First-principles data

According to r2SCAN, a randomly mixed alloy of Ta2O4.667Se0.333 (C2/c) (remark: The cell didn't keep the structure that is given, since its atoms moved up to 0.9 Å from their sites, so its values are those of a distorted form) has an E_mix of 101.2 meV atom⁻¹, a regular-solution coefficient of the mixing energy of 2.277 eV per shared site, a mass density of 8.66 g/cm3 and a relative volume of mixing ΔV_mix/V_Vegard of 0.3 %.

According to r2SCAN+U, a random alloy of Ni0.333Mg0.667Ta2O6 (P42/mnm) has an E_mix of 0.0 meV atom⁻¹, a regular-solution coefficient of the mixing energy of -0.001 eV per shared site, a spin magnetisation per atom of 0.00 μB per atom, a mass density of 8.01 g/cm3 and a relative volume of mixing ΔV_mix/V_Vegard of 0.0 %.

According to r2SCAN, a randomly mixed alloy of Sc3InN0.25C0.75 (Pm-3m) has an E_mix of -6.4 meV atom⁻¹, a regular-solution coefficient of the mixing energy of -0.171 eV per shared site, a mass density of 4.71 g/cm3 and a relative volume of mixing ΔV_mix/V_Vegard of 0.0 %.

According to r2SCAN, a randomly mixed alloy of SrY1.75In0.25O4 (Pnma) has an E_mix of 7.3 meV atom⁻¹, a regular-solution coefficient of the mixing energy of 0.234 eV per shared site, a mass density of 5.51 g/cm3 and a relative volume of mixing ΔV_mix/V_Vegard of 0.1 %.

At the r2SCAN level, a random alloy of RhAl0.5In0.5 (Pm-3m) shows an E_mix of 61.7 meV atom⁻¹, a regular-solution coefficient of the mixing energy of 0.494 eV per shared site, a mass density of 9.68 g/cm3 and a relative volume of mixing ΔV_mix/V_Vegard of 1.2 %.

According to r2SCAN+rVV10, a random alloy of Sb2S1.125Se1.875 (Pnma) has an E_mix of 5.5 meV atom⁻¹, a regular-solution coefficient of the mixing energy of 0.039 eV per shared site, a mass density of 5.30 g/cm3 and a relative volume of mixing ΔV_mix/V_Vegard of 0.6 %.

At the r2SCAN+rVV10 level, a random alloy of Bi1.917V0.083Te3 (R-3m) shows an E_mix of 3.5 meV atom⁻¹, a regular-solution coefficient of the mixing energy of 0.219 eV per shared site, a spin magnetisation per atom of 0.03 μB per atom, a mass density of 7.54 g/cm3 and a relative volume of mixing ΔV_mix/V_Vegard of 0.2 %.

At the r2SCAN level, a random alloy of SrW0.9Mo0.1O4 (I41/a) shows an E_mix of 0.0 meV atom⁻¹, a regular-solution coefficient of the mixing energy of 0.002 eV per shared site, a mass density of 6.17 g/cm3 and a relative volume of mixing ΔV_mix/V_Vegard of 0.0 %.

According to r2SCAN+rVV10, a randomly mixed alloy of ZnGe0.75Sn0.25As2 (I-42d) has an E_mix of 5.5 meV atom⁻¹, a regular-solution coefficient of the mixing energy of 0.117 eV per shared site, a mass density of 5.42 g/cm3 and a relative volume of mixing ΔV_mix/V_Vegard of 0.1 %.

According to r2SCAN+rVV10, a random alloy of Ge0.867Mg0.133Te (R3m) has an E_mix of 15.2 meV atom⁻¹, a regular-solution coefficient of the mixing energy of 0.262 eV per shared site, a mass density of 5.96 g/cm3 and a relative volume of mixing ΔV_mix/V_Vegard of -0.1 %.

According to r2SCAN+rVV10, a randomly mixed alloy of Sb0.733As1.267Te3 (R-3m) has an E_mix of 8.5 meV atom⁻¹, a regular-solution coefficient of the mixing energy of 0.091 eV per shared site, a mass density of 6.22 g/cm3 and a relative volume of mixing ΔV_mix/V_Vegard of 1.0 %.

According to r2SCAN, a randomly mixed alloy of Pt3In0.25Mn0.75 (Pm-3m) has an E_mix of 6.5 meV atom⁻¹, a regular-solution coefficient of the mixing energy of 0.138 eV per shared site, a spin magnetisation per atom of 0.88 μB per atom, a mass density of 17.82 g/cm3 and a relative volume of mixing ΔV_mix/V_Vegard of 0.2 %.

According to r2SCAN, a randomly mixed alloy of Nb0.767Fe0.233B (Cmcm) has an E_mix of 97.1 meV atom⁻¹, a regular-solution coefficient of the mixing energy of 1.086 eV per shared site, a spin magnetisation per atom of 0.30 μB per atom, a mass density of 7.27 g/cm3 and a relative volume of mixing ΔV_mix/V_Vegard of 2.8 %.

At the r2SCAN+rVV10 level, a random alloy of Hg0.371Zn0.629Te (F-43m) shows an E_mix of 8.5 meV atom⁻¹, a regular-solution coefficient of the mixing energy of 0.073 eV per shared site, a mass density of 6.65 g/cm3 and a relative volume of mixing ΔV_mix/V_Vegard of -0.4 %.

At the r2SCAN level, a random alloy of Ba3V1.3Nb0.7O8 (R-3m) shows an E_mix of 3.0 meV atom⁻¹, a regular-solution coefficient of the mixing energy of 0.086 eV per shared site, a mass density of 5.23 g/cm3 and a relative volume of mixing ΔV_mix/V_Vegard of -0.1 %.

According to r2SCAN+U, a randomly mixed alloy of GdGa0.625V0.375O3 (Pnma) has an E_mix of 1.7 meV atom⁻¹, a regular-solution coefficient of the mixing energy of 0.036 eV per shared site, a spin magnetisation per atom of 1.25 μB per atom, a mass density of 7.85 g/cm3 and a relative volume of mixing ΔV_mix/V_Vegard of 0.0 %.

According to r2SCAN+U, a random alloy of Mn0.5Fe0.5SiO3 (P21/c) has an E_mix of 1.6 meV atom⁻¹, a regular-solution coefficient of the mixing energy of 0.033 eV per shared site, a spin magnetisation per atom of 0.00 μB per atom, a mass density of 3.87 g/cm3 and a relative volume of mixing ΔV_mix/V_Vegard of 0.0 %.

According to r2SCAN+U, a random alloy of Sr0.75Ca0.25V3O7 (Pnma) has an E_mix of 2.3 meV atom⁻¹, a regular-solution coefficient of the mixing energy of 0.133 eV per shared site, a spin magnetisation per atom of 0.00 μB per atom, a mass density of 3.81 g/cm3 and a relative volume of mixing ΔV_mix/V_Vegard of -0.5 %.

At the r2SCAN+rVV10 level, a randomly mixed alloy of Zn0.111Mg0.889Te (F-43m) shows an E_mix of 6.1 meV atom⁻¹, a regular-solution coefficient of the mixing energy of 0.124 eV per shared site, a mass density of 3.96 g/cm3 and a relative volume of mixing ΔV_mix/V_Vegard of -0.1 %.

According to r2SCAN+rVV10, a randomly mixed alloy of AgAl0.75In0.25Te2 (I-42d) has an E_mix of 2.1 meV atom⁻¹, a regular-solution coefficient of the mixing energy of 0.045 eV per shared site, a mass density of 5.52 g/cm3 and a relative volume of mixing ΔV_mix/V_Vegard of 0.0 %.

According to r2SCAN, a randomly mixed alloy of Zr0.25Hf0.75O2 (Pbca) has an E_mix of 0.3 meV atom⁻¹, a regular-solution coefficient of the mixing energy of 0.005 eV per shared site, a mass density of 9.40 g/cm3 and a relative volume of mixing ΔV_mix/V_Vegard of 0.0 %.

According to r2SCAN, a random alloy of LuBiSn2O7 (Fd-3m) (remark: The cell didn't keep the structure that is given, since the atoms of one kind of site moved 0.22 Å together, so its values are those of a distorted form) has an E_mix of -4.5 meV atom⁻¹, a regular-solution coefficient of the mixing energy of -0.100 eV per shared site, a mass density of 8.41 g/cm3 and a relative volume of mixing ΔV_mix/V_Vegard of 1.1 %.

According to r2SCAN+rVV10, a randomly mixed alloy of BP0.375N0.625 (P6_3/mmc) (remark: The cell didn't keep the structure that is given, since its atoms moved up to 1.5 Å from their sites, the atoms of one kind of site moved 0.48 Å together and it was strained by 20%, so its values are those of a distorted form) has an E_mix of 242.4 meV atom⁻¹, a regular-solution coefficient of the mixing energy of 2.069 eV per shared site, a mass density of 1.92 g/cm3 and a relative volume of mixing ΔV_mix/V_Vegard of 22.6 %.

At the r2SCAN+rVV10 level, a random alloy of Zn0.9Cd0.1Te (P63mc) shows an E_mix of 4.0 meV atom⁻¹, a regular-solution coefficient of the mixing energy of 0.090 eV per shared site, a mass density of 5.71 g/cm3 and a relative volume of mixing ΔV_mix/V_Vegard of 0.0 %.

At the r2SCAN level, a randomly mixed alloy of Cu2ZnSi0.5Ge0.5S4 (Pmn2_1) shows an E_mix of 1.0 meV atom⁻¹, a regular-solution coefficient of the mixing energy of 0.031 eV per shared site, a mass density of 4.23 g/cm3 and a relative volume of mixing ΔV_mix/V_Vegard of 0.0 %.

At the r2SCAN level, a randomly mixed alloy of Lu0.25V0.75B2 (P6/mmm) shows an E_mix of 54.3 meV atom⁻¹, a regular-solution coefficient of the mixing energy of 0.868 eV per shared site, a mass density of 6.73 g/cm3 and a relative volume of mixing ΔV_mix/V_Vegard of -0.2 %.

At the r2SCAN level, a randomly mixed alloy of Sc5Si1.5Sn1.5 (P6_3/mcm) shows an E_mix of 23.3 meV atom⁻¹, a regular-solution coefficient of the mixing energy of 0.248 eV per shared site, a mass density of 4.29 g/cm3 and a relative volume of mixing ΔV_mix/V_Vegard of 0.2 %.

At the r2SCAN+rVV10 level, a randomly mixed alloy of AgGaS0.2Te1.8 (I-42d) shows an E_mix of 12.0 meV atom⁻¹, a regular-solution coefficient of the mixing energy of 0.266 eV per shared site, a mass density of 5.90 g/cm3 and a relative volume of mixing ΔV_mix/V_Vegard of -0.1 %.

According to r2SCAN+rVV10, a randomly mixed alloy of Ga0.246In0.754P (F-43m) has an E_mix of 15.0 meV atom⁻¹, a regular-solution coefficient of the mixing energy of 0.161 eV per shared site, a mass density of 4.65 g/cm3 and a relative volume of mixing ΔV_mix/V_Vegard of -0.1 %.

At the r2SCAN+rVV10 level, a randomly mixed alloy of Mo0.5W0.5S2 (P6_3/mmc) shows an E_mix of -1.7 meV atom⁻¹, a regular-solution coefficient of the mixing energy of -0.020 eV per shared site, a mass density of 6.24 g/cm3 and a relative volume of mixing ΔV_mix/V_Vegard of 0.0 %.

According to r2SCAN, a randomly mixed alloy of Al0.25V0.75B2 (P6/mmm) has an E_mix of 18.1 meV atom⁻¹, a regular-solution coefficient of the mixing energy of 0.290 eV per shared site, a mass density of 4.67 g/cm3 and a relative volume of mixing ΔV_mix/V_Vegard of -0.6 %.

At the r2SCAN level, a randomly mixed alloy of CoCrB (I4/mcm) shows an E_mix of 38.8 meV atom⁻¹, a regular-solution coefficient of the mixing energy of 0.233 eV per shared site, a spin magnetisation per atom of 0.47 μB per atom, a mass density of 7.48 g/cm3 and a relative volume of mixing ΔV_mix/V_Vegard of 1.1 %.